Simulation summary

With RPBE//rev-vdW-DF2, we obtain for MoOBr3 adsorbed on Mo(321) (remark: the same calculation in rev-vdW-DF2 missed its lab check on binding energies; some starts fell apart, so it may be short-lived) a G_ads (harmonic), 10 Pa, 200 °C of -3.17 eV, a G_ads (harmonic), 10 Pa, 300 °C of -2.87 eV and a G_ads (harmonic), 10 Pa, 400 °C of -2.56 eV.
Calculations on Al(CH3CH(CH2)CH3)2(CH3) adsorbed on Al-terminated γ-TiAl(110) with rev-vdW-DF2 (remark: this method missed its lab check on binding energies) yield a G_ads (harmonic), 10 Pa, 200 °C of 0.35 eV, a G_ads (harmonic), 10 Pa, 300 °C of 0.67 eV and a G_ads (harmonic), 10 Pa, 400 °C of 0.98 eV.
With rev-vdW-DF2, we obtain for Ni(iPr-amd)2 adsorbed on Si-terminated NiSi2(111) (iPr-amd: N,N'-diisopropylacetamidinate) (remark: this method missed its lab check on binding energies) a G_ads (harmonic), 10 Pa, 200 °C of -1.38 eV, a G_ads (harmonic), 10 Pa, 300 °C of -1.02 eV and a G_ads (harmonic), 10 Pa, 400 °C of -0.66 eV.
With optB88-vdW//rev-vdW-DF2, we obtain for adsorbed CO₂ on Rh(111) (remark: the same calculation in rev-vdW-DF2 missed its lab check on binding energies) a G_ads (harmonic), 10 Pa, 200 °C of 0.71 eV, a G_ads (harmonic), 10 Pa, 300 °C of 0.90 eV and a G_ads (harmonic), 10 Pa, 400 °C of 1.08 eV.
With rev-vdW-DF2, we obtain for SiI3OH adsorbed on Si-terminated hexagonal MoSi2(10-11) (remark: this method missed its lab check on binding energies) a G_ads (harmonic), 10 Pa, 200 °C of 0.60 eV, a G_ads (harmonic), 10 Pa, 300 °C of 0.89 eV and a G_ads (harmonic), 10 Pa, 400 °C of 1.17 eV.
Calculations on C₂H₄ on Si-terminated MnP-type RhSi(011), axes b < a < c with RPBE//rev-vdW-DF2 (remark: the same calculation in rev-vdW-DF2 missed its lab check on binding energies) yield a G_ads (harmonic), 10 Pa, 200 °C of 0.74 eV, a G_ads (harmonic), 10 Pa, 300 °C of 0.99 eV and a G_ads (harmonic), 10 Pa, 400 °C of 1.25 eV.
Calculations on adsorbed CH₃CH₂CH₃ on Ru(0001) with optB88-vdW//rev-vdW-DF2 (remark: the same calculation in rev-vdW-DF2 missed its lab check on binding energies) yield a G_ads (harmonic), 10 Pa, 200 °C of 0.59 eV, a G_ads (harmonic), 10 Pa, 300 °C of 0.80 eV and a G_ads (harmonic), 10 Pa, 400 °C of 1.02 eV.
Calculations on c-CH₂CH₂CH₂CH₂CH₂CH₂/Ir(111) with rev-vdW-DF2 (remark: this method missed its lab check on binding energies) yield a G_ads (harmonic), 10 Pa, 200 °C of 0.36 eV, a G_ads (harmonic), 10 Pa, 300 °C of 0.60 eV and a G_ads (harmonic), 10 Pa, 400 °C of 0.83 eV.
With r²SCAN+rVV10//rev-vdW-DF2, we obtain for Ni(tmeda)Cl2 adsorbed on Ni(111) (tmeda: tetramethylethylenediamine) (remark: the same calculation in rev-vdW-DF2 missed its lab check on binding energies; may be bound too weakly, as this method favours another spin; some starts fell apart, so it may be short-lived) a G_ads (harmonic), 10 Pa, 200 °C of -1.12 eV, a G_ads (harmonic), 10 Pa, 300 °C of -0.86 eV and a G_ads (harmonic), 10 Pa, 400 °C of -0.61 eV.
With r²SCAN+rVV10//rev-vdW-DF2, we obtain for Al(N(CH₃)₂)2(acac) on Al/Ni-terminated NiAl(110) (acac: acetylacetonate) (remark: the same calculation in rev-vdW-DF2 missed its lab check on binding energies) a G_ads (harmonic), 10 Pa, 200 °C of -0.59 eV, a G_ads (harmonic), 10 Pa, 300 °C of -0.25 eV and a G_ads (harmonic), 10 Pa, 400 °C of 0.07 eV.
Calculations on SiH₃F surface species on a NbSi₂(101̄2) slab with silicon termination with rev-vdW-DF2 (remark: this method missed its lab check on binding energies; some starts fell apart, so it may be short-lived) yield a G_ads (harmonic), 10 Pa, 200 °C of 0.22 eV, a G_ads (harmonic), 10 Pa, 300 °C of 0.48 eV and a G_ads (harmonic), 10 Pa, 400 °C of 0.73 eV.
With RPBE//rev-vdW-DF2, we obtain for Al(N(CH₃)₂)F₂/CoAl(110) (Al/Co-terminated) (remark: the same calculation in rev-vdW-DF2 missed its lab check on binding energies) a G_ads (harmonic), 10 Pa, 200 °C of 0.31 eV, a G_ads (harmonic), 10 Pa, 300 °C of 0.60 eV and a G_ads (harmonic), 10 Pa, 400 °C of 0.88 eV.